Simulation summary

formula & symmetry & system & functional & remark & Br 3d BE shift referenced to the bromine-on-oxygen defect with charge +1 [eV] \\
\hline
monoclinic HfO2 & P21/c & Br on O's site, charge +3, on the O site with 3 Hf at 2.04 to 2.14 Å, atom: Br with 2 O at 2.00 to 2.06 Å and 8 Hf at 2.55 to 3.51 Å, part of the defect & PBEsol ΔSCF on r²SCAN geometries & such values missed their lab check, which had only other elements & 2.00 \\